Calculated properties

[r²SCAN+rVV10] Co(0001) (clean surface), surface Co atom (bonded to 9 Co, and to As of the adsorbate; 0.1 Å above the adsorbate-free surface's top heavy atom) beside intact adsorbed AsH3, coverage 1.19 × 10¹⁴ cm⁻² (remark: at best metastable, as a reacted form is lower): shortest bond length Co-Co = 2.46 Å, longest bond length Co-Co = 2.48 Å, bond length Co-As (to the adsorbate) = 2.31 Å